We ran HSE06 on the (10-10) surface of Pd6Sb2P (P-62m) (12.0 Å film) (remark: doubtful: it includes the strain energy of another functional's geometry) and found that its surface energy σ is 0.7 J/m².
We ran r2SCAN+rVV10 on the (010) In₂PdZr surface (Cmcm) (10.4 Å thick) and found that its surface energy σ is 1.4 J/m².
When the (0001) Ag₃Pd surface (P6₃/mmc) (11.6 Å thick) is calculated with r2SCAN, the surface energy σ is 1.0 J/m².
We ran PBEsol on the (110) surface of fluorite-type PtSn2 (Fm-3m) (6.8 Å film) and found that its surface energy σ is 0.8 J/m².
When the (0001) GaMg₂ surface (P6₃/mmc) (7.2 Å thick) is calculated with PET-OMAD-S (machine-learned potential), the surface energy σ is 0.6 J/m².
We ran PBEsol on the (110) NiIrTiSc surface (F-43m) (10.9 Å thick) and found that its surface energy σ is 1.6 J/m².
We ran SevenNet-l3i5 (machine-learned potential) on the (100) sodium iron trifluoride surface (Pnma) (8.5 Å thick) and found that its surface energy σ is 0.4 J/m².
We ran HSE06 on the (110) surface of VNi2Ga (Fm-3m) (4.0 Å film) (remark: doubtful: it includes the strain energy of another functional's geometry) and found that its surface energy σ is 2.0 J/m².
We ran PET-MAD-S 1.6 (machine-learned potential) on the (100) AgK₄Cl₅ surface (I4) (9.5 Å thick) and found that its surface energy σ is 0.2 J/m².
When the (110) RuCrNb₂N₂ surface (P4mm) (8.5 Å thick) is calculated with HSE06 (remark: doubtful: it includes the strain energy of another functional's geometry), the surface energy σ is 2.2 J/m².
We ran rev-vdW-DF2 on the (100) RhCaSi surface (P4/nmm) (4.1 Å thick) (remark: doubtful: it includes the strain energy of another functional's geometry) and found that its surface energy σ is 1.4 J/m².
When the (110) surface of GaAlSb2 (I-42d) (17.4 Å film) is calculated with PET-OMAD-S+D3(BJ) (machine-learned potential), the surface energy σ is 0.8 J/m².
When the (110) surface of Ti4FePd3 (P4/mmm) (10.0 Å film) is calculated with PET-OMat-S (machine-learned potential), the surface energy σ is 1.7 J/m².
When the (010) double perovskite YSr₂SbO₆ surface (11.7 Å thick) is calculated with r2SCAN+SOC (remark: doubtful: it includes the strain energy of another functional's geometry), the surface energy σ is 1.4 J/m².
When the (10-10) Mo₄W₃Nb₂ surface (P-3m1) (7.7 Å thick) is calculated with rev-vdW-DF2 (remark: doubtful: it includes the strain energy of another functional's geometry), the surface energy σ is 3.5 J/m².
We ran r2SCAN+D3(BJ)-ATM on the (010) strontium metasilicate surface (Pna2₁) (22.5 Å thick) and found that its surface energy σ is 0.7 J/m².